zinc-blende BP / GW (G₀W₀@PBEsol) / calculated E_gap: 1.9 eV; vs expt.: band gap 2.0 eV (adamantine, 300 K)
hexagonal AuCdSn₂ in P-6m2, uniaxially strained by +2.4% along [11-20] / DFT-PBE / calculated E_gap: 0.0 eV
tetragonal O₃PbTi in P4mm, uniaxially strained by +0.75% along [110] / PBEsol0 / calculated E_gap: 3.9 eV
quartz (O₂Si) in P3₂21, biaxially strained by -1.5% in the (0001) plane, cell otherwise fixed / HSE06@PBE / calculated E_gap: 7.6 eV; vs expt.: unstrained O2Si (α-quartz, P3121): band gap 8.9 eV
Br2Cl3F3 in Cm, +2.25% biaxial strain in the (001) plane / DFT (LDA) / calculated E_gap: 1.5 eV
hexagonal BiCd₂ in P6₃/mmc, under 3 GPa pressure / r2SCAN+SOC / calculated E_gap: 0.0 eV
FeBr3 in R-3, -1.2% biaxial strain in the (0001) plane / HSE03 / calculated E_gap: 2.0 eV
rhombohedral Li₂NbO₆Ta in R-3, uniaxially strained by +1% along [11-20] / HSE06@PBE / calculated E_gap: 4.8 eV